DFT results

compound, space group, method, result
monoclinic Ag8Cu8Hg7NiGe8S32, C2, DFT-r2SCAN, density 5.45 g/cm³; energy above competing phases 13 meV/atom; cohesive energy 3.26 eV/atom; states at Fermi level 0.00 per eV per atom
ErBi3O6, R-3, DFT-HSE06, density 8.54 g/cm³
orthorhombic lanthanum silver telluride La5AgTe4, Immm, r2SCAN+rVV10, density 6.56 g/cm³; energy above competing phases 31 meV/atom; cohesive energy 4.92 eV/atom; states at Fermi level 0.64 per eV per atom
hexagonal Sc2Fe3Ru intermetallic, P63/mmc, DFT-r2SCAN, density 6.56 g/cm³; energy above competing phases 21 meV/atom; cohesive energy 4.98 eV/atom; states at Fermi level 0.44 per eV per atom